Calculated properties

[PBEsol+DMFT at 600 K with a fixed double counting] vanadium diantimonide (I4/mcm), double counting: fixed, kelvin: 600: share of the density of states projected onto magnetic ions at the poorer gap edge in dynamical mean-field theory (0 if there is no gap or a wide band sets it) = 0.0 %
[PBEsol+DMFT at 600 K] FeCuF6 (R-3), double counting: following, kelvin: 600: share of the density of states projected onto magnetic ions at the poorer gap edge in dynamical mean-field theory (0 if there is no gap or a wide band sets it) = 16 %
[PBEsol+DMFT at 600 K] Li2CrO3 (Immm), double counting: following, kelvin: 600: share of the density of states projected onto magnetic ions at the poorer gap edge in dynamical mean-field theory (0 if there is no gap or a wide band sets it) = 0.0 %
[PBEsol+DMFT at 600 K with a fixed double counting] Rh2Fe6N (P4mm), double counting: fixed, kelvin: 600: share of the density of states projected onto magnetic ions at the poorer gap edge in dynamical mean-field theory (0 if there is no gap or a wide band sets it) = 0.0 %, average long-lived magnetic moment of the Fe atoms from DMFT = 2.3 μB
[PBEsol+DMFT at 600 K] MnNaF4 (C2/m), double counting: following, kelvin: 600: share of the density of states projected onto magnetic ions at the poorer gap edge in dynamical mean-field theory (0 if there is no gap or a wide band sets it) = 79 %
[PBEsol+DMFT at 600 K] alpha-ferrous sulfate, double counting: following, kelvin: 600: share of the density of states projected onto magnetic ions at the poorer gap edge in dynamical mean-field theory (0 if there is no gap or a wide band sets it) = 92 %
[PBEsol+DMFT at 600 K with a fixed double counting] Ni4FeY (Cmmm), double counting: fixed, kelvin: 600: share of the density of states projected onto magnetic ions at the poorer gap edge in dynamical mean-field theory (0 if there is no gap or a wide band sets it) = 0.0 %
[PBEsol+DMFT at 1200 K with a fixed double counting] Fe3Rh (Fm-3m), double counting: fixed, kelvin: 1200: share of the density of states projected onto magnetic ions at the poorer gap edge in dynamical mean-field theory (0 if there is no gap or a wide band sets it) = 0.0 %